First-principles data

crystal & symmetry & functional & result \\
\hline
AlIMgSe2 & P2/m, #10 & PET-OMat-S+D3(BJ) (machine-learned potential) & Voigt–Reuss–Hill shear modulus 17.12 GPa; E_Hill 44.32 GPa; Hill-averaged Poisson ratio 0.294; longitudinal sound speed in the polycrystalline material 3.752 km s⁻¹; isotropic aggregate V_S 2.025 km s⁻¹; Debye characteristic temperature from elastic data 225.0 K \\
InN4Sc2Y & I4/mmm, #139 & PBE & Voigt–Reuss–Hill shear modulus 113.4 GPa; E_Hill 279.7 GPa; elastic modulus C11 307.1 GPa; elastic modulus C12 97.41 GPa; elastic modulus C13 115.1 GPa \\
CHf6O & P312, #149 & MACE-MPA-0 (machine-learned potential) & Voigt–Reuss–Hill shear modulus 62.37 GPa; E_Hill 163.5 GPa; elastic modulus C11 225.3 GPa; elastic modulus C12 107.7 GPa; elastic modulus C13 93.91 GPa; elastic modulus C33 254.2 GPa \\
InN4Y3 & I4/mmm, #139 & PBEsol & Voigt–Reuss–Hill shear modulus 110.8 GPa; E_Hill 272.4 GPa; elastic modulus C11 315.3 GPa; elastic modulus C12 89.06 GPa; elastic modulus C13 101.4 GPa \\